- HfZrSn2S8 [Cm]: HSE06+D3(BJ) (remark: doubtful: it includes the strain energy of another functional's geometry) ZrSnS4–HfSnS4 mixing energy (P3m1 endmembers as reference) 0.222 meV per atom